DFT results

Formula & Symmetry & System & Functional & Result \\
\hline
TaOsSb & - & (110)-oriented film, thickness t ≈ 13 Å (ordered-cell indices) & GGA-PBEsol & unit-cell edge length a 4.360 Å; b-axis lattice constant 6.166 Å; mean nearest-neighbour distance 2.606 Å; thickness between the outermost atoms 11.36 Å \\
Mg4Sn3 & Immm & (100) surface, 8.1 Å film & r²SCAN & electron work function 3.59 eV \\